SiH2(NHtBu)2 adsorbed on hydroxylated rutile SnO2(110), with 4.7 terminal OH and 4.7 bridging OH per nm² (coverage 0.58 per nm², intact) was studied in rev-vdW-DF2//r2SCAN+rVV10 (remark: not checked against measurements; depends on the slab's thickness; at best metastable, as a reacted form is lower in r2SCAN+rVV10), where its E<sub>slab</sub>+ads − E<sub>slab</sub> − E<sub>ads</sub>,free equals -0.80 eV.
GaMe3 adsorbed on Ge(100)-(2×1), with one SH and one H on each dimer, and every SH on the same side of the row (coverage 0.78 per nm², intact) was studied in RPBE-D3//r2SCAN+rVV10 (remark: not checked against measurements; at best metastable, as a reacted form is lower in r2SCAN+rVV10), where its E<sub>slab</sub>+ads − E<sub>slab</sub> − E<sub>ads</sub>,free equals -0.54 eV.
Ru(Me-amd)2(CO)2 adsorbed on Ru(10-15) precovered with 5.9 NH per nm² (1.69 nm² cell, Me-amd: N,N'-dimethylacetamidinate) was studied in RPBE//rev-vdW-DF2 (remark: the same calculation in rev-vdW-DF2 missed its lab check on clean surfaces; the layer rearranges into a higher form than its reference, and a lower one may exist; the search may have missed a lower arrangement of the layer), where its chemisorption or physisorption energy (negative if bound) equals 1.30 eV.
SiCl<sub>4</sub> adsorbed at Ni/Si-terminated NiSi(111) with 1.9 nm⁻² of pre-adsorbed dmap (1.54 nm² cell, dmap: 1-dimethylamino-2-propoxide) was studied in r2SCAN+rVV10//rev-vdW-DF2 (remark: the same calculation in rev-vdW-DF2 missed its lab check on clean surfaces; the layer has a lower arrangement that the search missed), where its chemisorption or physisorption energy (negative if bound) equals -0.46 eV.
iodine atom adsorbed on Al/Ni-terminated NiAl (110) with a prior I coverage of 7.5 per nm² (surface cell area 0.94 nm²) was studied in RPBE//rev-vdW-DF2 (remark: the same calculation in rev-vdW-DF2 missed its lab check on clean surfaces; the layer rearranges into a higher form than its reference, and a lower one may exist), where its chemisorption or physisorption energy (negative if bound) equals -0.86 eV and its change in adsorption energy relative to the clean surface (positive = weaker binding) equals 1.28 eV.
SiF<sub>3</sub>CH<sub>3</sub> on Si/Ti-terminated Ti<sub>5</sub>Si<sub>3</sub>(0001) was studied in RPBE//rev-vdW-DF2 (remark: the same calculation in rev-vdW-DF2 missed its lab check; the program warned about an electronic state), where its chemisorption or physisorption energy (negative if bound) equals -0.38 eV and its E<sub>form</sub> using CH<sub>4</sub>, SiH<sub>4</sub>, HF and H<sub>2</sub> gases as references equals -3.76 eV.
SiCl4 adsorbed on Si-terminated MnP-type RhSi(011) (axes b < a < c) precovered with 3.8 CH2CHCH2 per nm² (1.58 nm² cell) was studied in r2SCAN+rVV10//rev-vdW-DF2 (remark: the same calculation in rev-vdW-DF2 missed its lab check on clean surfaces; the layer rearranges into a lower form than its reference), where its chemisorption or physisorption energy (negative if bound) equals -0.39 eV and its change in adsorption energy relative to the clean surface (positive = weaker binding) equals 0.12 eV.
SiMe4 adsorbed on bare bixbyite In2O3(111) (coverage 0.56 per nm², intact) was studied in HSE06-D3//r2SCAN+rVV10 (remark: not checked against measurements), where its E<sub>slab</sub>+ads − E<sub>slab</sub> − E<sub>ads</sub>,free equals -0.81 eV.
O<sub>3</sub> on the fluorinated MgO(111) surface (bridging F, 13.1 per nm²) (molecularly adsorbed at 1.09 per nm²) was studied in ωB97M-V//r2SCAN+rVV10 (remark: not checked against measurements), where its E<sub>slab</sub>+ads − E<sub>slab</sub> − E<sub>ads</sub>,free equals -0.15 eV.
Si(OEt)4 adsorbed on Si(111), with one Cl on each top Si atom (molecularly adsorbed at 0.87 per nm²) was studied in r2SCAN+rVV10 (remark: not checked against measurements), where its E<sub>slab</sub>+ads − E<sub>slab</sub> − E<sub>ads</sub>,free equals -0.62 eV.
Si<sub>3</sub>H<sub>8</sub> adsorbed on the I-precovered (5.6 nm⁻²), Si-terminated (112) surface of tetragonal MoSi<sub>2</sub> (surface cell area 1.24 nm²) was studied in optB88-vdW//rev-vdW-DF2 (remark: the same calculation in rev-vdW-DF2 missed its lab check on clean surfaces; the surface itself rearranges; the search may have missed a lower arrangement of the layer), where its chemisorption or physisorption energy (negative if bound) equals -0.59 eV and its change in adsorption energy relative to the clean surface (positive = weaker binding) equals 0.05 eV.
Si<sub>3</sub>H<sub>8</sub> adsorbed on a CoSi<sub>2</sub>(111) slab, Si-terminated and precovered with 3.4 EtCp per nm² (surface cell area 1.49 nm²) was studied in r2SCAN+rVV10//rev-vdW-DF2 (remark: the same calculation in rev-vdW-DF2 missed its lab check on clean surfaces; the layer has a lower arrangement that the search missed), where its chemisorption or physisorption energy (negative if bound) equals -0.44 eV.
BCl<sub>3</sub> adsorbate on the (110) face of fluorinated rutile GeO<sub>2</sub>, 5.6 terminal F/nm² and 5.6 bridging F/nm² (molecularly adsorbed at 0.93 per nm²) was studied in RPBE-D3//r2SCAN+rVV10 (remark: not checked against measurements; depends on the slab's thickness; at best metastable, as a reacted form is lower in r2SCAN+rVV10), where its E<sub>slab</sub>+ads − E<sub>slab</sub> − E<sub>ads</sub>,free equals -0.27 eV.
BH<sub>3</sub> adsorbed on the Mo(321) surface precovered with 16.2 × 10^14 B atoms/cm² (surface cell area 1.11 nm²) was studied in r2SCAN+rVV10//rev-vdW-DF2 (remark: the same calculation in rev-vdW-DF2 missed its lab check on clean surfaces; the search may have missed a lower arrangement of the layer), where its chemisorption or physisorption energy (negative if bound) equals -2.85 eV and its change in adsorption energy relative to the clean surface (positive = weaker binding) equals 0.27 eV.
Al(CH3CH(CH2)CH3)3 adsorbed on Al/Sc-terminated Al3Sc(111) precovered with 3.4 N(CH3)2 per nm² (surface cell area 2.03 nm²) was studied in optB88-vdW//rev-vdW-DF2 (remark: the same calculation in rev-vdW-DF2 missed its lab check on clean surfaces), where its chemisorption or physisorption energy (negative if bound) equals -0.73 eV.
Al(iPr-amd)I2 adsorbed on the aluminum-terminated Ni<sub>2</sub>Al<sub>3</sub>(10-11) slab (iPr-amd: N,N'-diisopropylacetamidinate) was studied in optB88-vdW//rev-vdW-DF2 (remark: the same calculation in rev-vdW-DF2 missed its lab check; some starts fell apart, so it may be short-lived), where its chemisorption or physisorption energy (negative if bound) equals -2.32 eV and its reaction energy of formation from solid aluminum and the gases CH<sub>4</sub>, NH<sub>3</sub>, HI and H<sub>2</sub> equals 0.58 eV.
Within r2SCAN+rVV10//rev-vdW-DF2, CF<sub>2</sub>O adsorbed on the Ir(100) surface (remark: the same calculation in rev-vdW-DF2 missed its lab check) is found to have a chemisorption or physisorption energy (negative if bound) of -0.89 eV and an E<sub>form</sub> using H<sub>2</sub>O, CH<sub>4</sub>, HF and H<sub>2</sub> gases as references of 2.11 eV.
atomic I adsorbate on Si-terminated NiSi<sub>2</sub>(111) with a preadsorbed I density of 6.9 per nm² (surface cell area 1.15 nm²) was studied in RPBE//rev-vdW-DF2 (remark: the same calculation in rev-vdW-DF2 missed its lab check on clean surfaces), where its chemisorption or physisorption energy (negative if bound) equals -1.17 eV and its change in adsorption energy relative to the clean surface (positive = weaker binding) equals 0.89 eV.
pyridine adsorbed on bare NiO(100) (coverage 0.73 per nm², intact) was studied in RPBE-D3//r2SCAN+rVV10 (remark: not checked against measurements; no Hubbard U), where its E<sub>slab</sub>+ads − E<sub>slab</sub> − E<sub>ads</sub>,free equals -1.15 eV.
atomic I adsorbed on Al-terminated γ-TiAl(110) precovered with 17.5 Al per nm² (1.37 nm² cell) was studied in r2SCAN+rVV10//rev-vdW-DF2 (remark: the same calculation in rev-vdW-DF2 missed its lab check on clean surfaces; the slab's lower magnetic state isn't used), where its chemisorption or physisorption energy (negative if bound) equals -3.06 eV and its change in adsorption energy relative to the clean surface (positive = weaker binding) equals -0.46 eV.
Al(N(CH3)2)3 adsorbed on Al-terminated θ-CuAl2(001) precovered with 15.9 Al per nm² (surface cell area 1.83 nm²) was studied in rev-vdW-DF2 (remark: this method missed its lab check on clean surfaces; an adsorbed state may be short-lived), where its chemisorption or physisorption energy (negative if bound) equals -2.61 eV and its change in adsorption energy relative to the clean surface (positive = weaker binding) equals 0.07 eV.
CH<sub>4</sub> adsorbed on the Rh(100) surface was studied in optB88-vdW//rev-vdW-DF2 (remark: the same calculation in rev-vdW-DF2 missed its lab check), where its chemisorption or physisorption energy (negative if bound) equals -0.20 eV.
Si3H8 adsorbed on Si-terminated NbSi2(10-12) precovered with 13.7 Si per nm² (1.53 nm² cell) was studied in r2SCAN+rVV10//rev-vdW-DF2 (remark: the same calculation in rev-vdW-DF2 missed its lab check on clean surfaces; the layer has a lower arrangement that the search missed), where its chemisorption or physisorption energy (negative if bound) equals -0.55 eV.
Si2H6 adsorbed on Si-terminated C54-TiSi2(111) precovered with 3.9 (Cp) per nm² (surface cell area 1.82 nm²) was studied in rev-vdW-DF2 (remark: this method missed its lab check on clean surfaces; the layer has a lower arrangement that the search missed), where its chemisorption or physisorption energy (negative if bound) equals -0.35 eV.
Within rev-vdW-DF2//r2SCAN+rVV10, AlMe2(OiPr) adsorbed on GaN(0001), with OH on three in four of the top Ga atoms and H2O on the rest (molecularly adsorbed at 0.95 per nm²) (remark: not checked against measurements; the slab has an unscreened polarization field; counts from the monomer, though the vapour can be largely dimers; the surface is metastable, as it has a lower form; at best metastable, as a reacted form is lower in r2SCAN+rVV10) is found to have an E<sub>slab</sub>+ads − E<sub>slab</sub> − E<sub>ads</sub>,free of -1.87 eV.
Within ωB97M-V//r2SCAN+rVV10, SiMe3Cl adsorbed on amorphous Si3N4 with 4.3 F and 4.3 NH per nm² (molecularly adsorbed at 0.86 per nm²) (remark: not checked against measurements; one small patch, and a learned potential made the glass; the surface is metastable, as it has a lower form) is found to have an E<sub>slab</sub>+ads − E<sub>slab</sub> − E<sub>ads</sub>,free of -0.71 eV.
Within HSE06-D3//r2SCAN+rVV10, MeOH adsorbed on AlN(10-10), with one F on each top Al and one H on each top N (coverage 1.08 per nm², intact) (remark: not checked against measurements) is found to have an E<sub>slab</sub>+ads − E<sub>slab</sub> − E<sub>ads</sub>,free of -0.74 eV.
Within optB88-vdW//rev-vdW-DF2, IrCl(CO)3 adsorbed on Si-terminated IrSi(011) (axes b < a < c) precovered with 7.6 CH3 per nm² (surface cell area 1.57 nm²) (remark: the same calculation in rev-vdW-DF2 missed its lab check on clean surfaces; an adsorbed state may be short-lived) is found to have a chemisorption or physisorption energy (negative if bound) of -0.67 eV.
RuO<sub>4</sub> adsorption on clean P6_3mc ZnO(10-10) (molecularly adsorbed at 0.75 per nm²) was studied in RPBE-D3//r2SCAN+rVV10 (remark: not checked against measurements; the gap nearly closes, so it's sensitive to the cell and method), where its E<sub>slab</sub>+ads − E<sub>slab</sub> − E<sub>ads</sub>,free equals -1.16 eV.
Pt(CH3)2(CO)2 adsorbed on Si-terminated PtSi(011) (axes b < a < c) precovered with 3.8 CH3 per nm² (1.58 nm² cell) was studied in r2SCAN+rVV10//rev-vdW-DF2 (remark: the same calculation in rev-vdW-DF2 missed its lab check on clean surfaces), where its chemisorption or physisorption energy (negative if bound) equals -1.54 eV.
Within rev-vdW-DF2//r2SCAN+rVV10, acetic acid adsorbed on hydroxylated α-Al2O3(0001), with 5.1 terminal OH and 5.1 bridging OH per nm² (molecularly adsorbed at 0.73 per nm²) (remark: not checked against measurements; a bond of the surface opens) is found to have an E<sub>slab</sub>+ads − E<sub>slab</sub> − E<sub>ads</sub>,free of -1.35 eV.
Within r2SCAN+rVV10, NF3 adsorbed on θ-TaN(0001), with a full layer of NH in the places of the next N (coverage 1.12 per nm², intact) (remark: not checked against measurements; an idealized termination; at best metastable, as a reacted form is lower in r2SCAN+rVV10) is found to have an E<sub>slab</sub>+ads − E<sub>slab</sub> − E<sub>ads</sub>,free of -0.20 eV.